| crystal | space group | system | functional | result |
|---|---|---|---|---|
| α-cristobalite SiO2(101) with 4.9 single silanols per nm² | - | reaction O-Mg(C5H5)* + H2O2 → O-Mg(OOH)* + CpH (co-reactant's ligand exchange; following O-H* + MgCp2 → O-Mg(C5H5)* + CpH; the grafted Mg is bonded to one O and one OH of the surface), 1.63 nm² cell | r²SCAN+rVV10 | length of the new Mg-O bond in the product 1.93 Å |
| monoclinic hafnium dioxide | #14 | pair made of a substitutional Sc impurity at the Hf site and a substitutional N impurity at the O site, charge +1, spin 1/2, on the O site with 3 Hf at a mean 2.08 Å, about C1 symmetry, nucleus: O with 2 Hf at 2.02 to 2.10 Å and 1 Sc at 2.10 Å, 2.63 Å from the atom with the most spin | HSE06 | principal ¹⁷O hyperfine value (smallest in size) -0.77 MHz; principal ¹⁷O hyperfine value (middle in size) -1.22 MHz; principal ¹⁷O hyperfine value (largest in size) -12.9 MHz; core-polarization part of the isotropic ¹⁷O hyperfine coupling 3.11 MHz |